Computed values

1. tetragonal CaAuZn$_{2}$Sn (I4mm): HISS density of electronic states g(E) within roughly 0.2 eV on either side of the Fermi level 0.340 states/eV per atom
2. LaMo2Si2C (P4/mmm): LDA (VWN) density of electronic states g(E) within roughly 0.2 eV on either side of the Fermi level 0.507 states/eV per atom
3. Al5N2P2Sb (R3m), +1.5% uniaxial strain along [11-20]: PBEsol (remark: doubtful) density of electronic states g(E) within roughly 0.2 eV on either side of the Fermi level 0.198 states/eV per atom
4. rhombohedral PbGe$_{3}$ (R3m), in the unit cell of SnGe$_{3}$: PBEsol density of electronic states g(E) within roughly 0.2 eV on either side of the Fermi level 0.120 states/eV per atom
5. rhombohedral Pt$_{2}$Cu$_{3}$ (R$\bar{3}$m): LDA density of electronic states g(E) within roughly 0.2 eV on either side of the Fermi level 0.358 states/eV per atom
6. Hf3C2 (R-3m): r2SCAN density of electronic states g(E) within roughly 0.2 eV on either side of the Fermi level 0.470 states/eV per atom, ħω_p (directional average) 3.614 eV, bare in-plane plasma frequency ω$_{p}$,ab 3.860 eV, Drude plasma energy ħω_p along the c axis 3.062 eV, product of resistivity and electron mean free path, averaged over directions 16.57 10⁻¹⁶ Ω m², basal-plane resistivity scaling figure of merit (ρ$_{0λ}$) 14.45 10⁻¹⁶ Ω m²
7. trigonal GeSiCSn (P3m1): optB88-vdW density of electronic states g(E) within roughly 0.2 eV on either side of the Fermi level 0.053 states/eV per atom
8. VGa (Cmcm): LDA density of electronic states g(E) within roughly 0.2 eV on either side of the Fermi level 0.569 states/eV per atom, average Fermi velocity 2.767 10⁵ m/s
9. rhombohedral LaAuNiZn (R3m): LDA density of electronic states g(E) within roughly 0.2 eV on either side of the Fermi level 0.561 states/eV per atom, average Fermi velocity 4.684 10⁵ m/s
10. MoNi3 (P63/mmc): LDA density of electronic states g(E) within roughly 0.2 eV on either side of the Fermi level 1.045 states/eV per atom
11. tetragonal Mo$_{2}$Si (I4/mcm): r2SCAN+SOC density of electronic states g(E) within roughly 0.2 eV on either side of the Fermi level 0.723 states/eV per atom
12. tetragonal scandium monotelluride (P4/nmm): r2SCAN+SOC density of electronic states g(E) within roughly 0.2 eV on either side of the Fermi level 0.610 states/eV per atom, average Fermi velocity 3.834 10⁵ m/s, energy relative to the NiAs-type phase 60.16 meV atom⁻¹